Compound & System & Functional & Remark & Result \\
\hline
aqueous-phase scission of the indium–oxygen bond in InF$_2$(H$_2$O)-OIn(OH)$_2$(H$_2$O) (a molecular model for In$_2$O$_3$) by the HF$_2$⁻ ion & extra explicit waters: 3, etchant: 1 M, path: new group binds to the metal first & ωB97M-V/SMD//B3LYP-D4 & this method missed its lab check; the change with temperature is unreliable; the metal has fewer neighbors than in many solids, so may react far more easily than its film; the metal may hold too few waters; ωB97M-V's barriers on metals are below measured ones; forms with a further bridge, which can be much lower, were left out & ΔG‡ at 80 °C (maximum rise in G from the reactants or any prior minimum) 52.0 kJ/mol; log10 of the Eyring rate constant per bond (s⁻¹) at 80 °C and 1 M etchant 5.2 \\
amorphous HfO$_2$ surface bearing 6.7 OH groups per nm² & reaction [C5H7O2]* + Ru(tmm)(CO)3 → [C5H7O2]Ru(tmm)(CO)2* + CO (Ru(tmm)(CO)3 = tricarbonyl(trimethylenemethane)ruthenium) at a full inhibitor layer of acetylacetone (enol) (bound by Hacac + OH* → C5H7O2* + H2O; 3.3 per nm²), less one molecule per cell,, A = 1.19 nm² per cell & rev-vdW-DF2//r2SCAN+rVV10 & not checked against measurements; an unconfirmed saddle; one patch of a glass that a learned potential made & ΔE‡ relative to the separated reactants 1.88 eV; surface reaction barrier starting from the adsorbed state 2.30 eV \\
gas-phase reaction CF2CCHCCF → CFCCHCCF + F & - & a collision-limit estimate on ωB97M(2)//PBE0-D3(BJ) with Lindemann falloff & not checked against measurements & log10 of the upper limit to the rate constant in s⁻¹ at 300 °C in 100 Pa of N$_2$ -23.7 \\
germanium (space group Fd-3m) substitutionally doped with tellurium to 6.8×10²⁰ atoms/cm³ (1.56 atomic percent) & neutral dopants on a regular lattice, r2SCAN cell of the dopant-free crystal, SOC off, L valley used for the CBM & LAK on r2SCAN geometries & the same calculation in HSE06 missed its lab check & calculated doping-induced band gap change between the host-like band edges -0.028 eV \\